DFT results

1. monoclinic Ru3TiO8 [P2/m], -3% biaxial strain in the (001) plane: GFN1-xTB (tight binding) atomic volume 10 Å³ per atom
2. In2SeS, nanosheet, +2.4% biaxial strain in its plane: HSE06@PBE calculated min. direct gap 2.000 eV
3. cubic InCa2Li [Fm-3m]: r²SCAN atomic volume 29 Å³ per atom
4. monoclinic SnSi3Ge4 [Cm], +0.75% biaxial strain in the (100) plane: GGA-PBEsol atomic volume 23 Å³ per atom
5. ZrNBr, nanosheet, +2% biaxial strain in its plane: optB88-vdW EA 5.1 eV
6. monoclinic Ti2HfSiO8 [C2/m]: GGA-PBE calculated min. direct gap 1.821 eV
7. SnBr2, nanosheet: GGA-PBE ionisation energy 6.3 eV
8. monoclinic NiTi3Si4 [Pm]: GGA-PBE DOS near EF (about ±0.2 eV) 0.513 states/eV per atom
9. monoclinic NiPd3Ge4 [Pm], at 10 GPa: r²SCAN DOS near EF (about ±0.2 eV) 0.237 states/eV per atom
10. rhombohedral WHf4Si5 [R-3m], at 6 GPa: r²SCAN DOS near EF (about ±0.2 eV) 0.220 states/eV per atom
11. Na4FeO3 [Cc], +2% uniaxial strain along [001]: r²SCAN net spin moment 0.5 μB/atom
12. monoclinic InAlSc4N6 [C2/m]: HSE06+D3(BJ) calculated min. direct gap 2.145 eV
13. HfWN2 [P-6]: SevenNet-l3i5 (machine-learned potential) ΔEf -0.9 eV per atom
14. orthorhombic ZrAl2SrO6 [Imm2], +0.8% biaxial strain in the (001) plane: rigid-ion Morse (force field) total energy per atom referenced to zero strain 1.331 meV/atom, direction-averaged in-plane stress σip (positive for tension) 2.498 GPa
15. orthorhombic CoFeB2 [Pmc2_1], -3.6% biaxial strain in the (001) plane, other dimensions held: SCAN DOS near EF (about ±0.2 eV) 0.311 states/eV per atom, degree of spin polarisation around EF -52.11 %, maximum site-projected spin moment 1.349 μB
16. trigonal Ge5Si [P3m1], +0.75% biaxial strain in the (11-20) plane: GGA-PBE atomic volume 24 Å³ per atom
17. trigonal SnSiO4 [P-3m1]: SCAN hole eff. mass (directional harmonic avg.) 2.339 m_e
18. tetragonal SnCuO2 [P4mm]: PBE+D3(BJ) DOS near EF (about ±0.2 eV) 0.440 states/eV per atom, mean carrier speed at the Fermi energy 3.327 10⁵ m/s
19. rhombohedral AuTlNAs [R3m], at 3 GPa: LDA DOS at EF 0.460 states/eV per atom, mean carrier speed at the Fermi energy 7.100 10⁵ m/s
20. trigonal Al3YB2N6 [P3m1]: GGA-PBE density 3.757 g/cm3, average nearest-neighbour interatomic distance 1.769 angstrom, lattice parameter a 3.039 angstrom, unit-cell parameter c 15.22 angstrom, average Y-site bond length (4 nearest neighbors) 2.155 angstrom
21. orthorhombic AlSc2N3 [Immm], +1% biaxial strain in the (001) plane: optB88-vdW calculated min. direct gap 1.691 eV
22. monoclinic Al2InNiBe2 [Pm], at 12 GPa: GGA-PBE DOS near EF (about ±0.4 eV) 0.322 states/eV per atom
23. MgZn3O4 [P3m1], -1% biaxial strain in the (0001) plane: LDA total energy per atom referenced to zero strain 1.554 meV/atom, direction-averaged in-plane stress σip (positive for tension) -2.201 GPa
24. rhombohedral Zn5MgO6 [R3]: TASK calculated min. direct gap 2.503 eV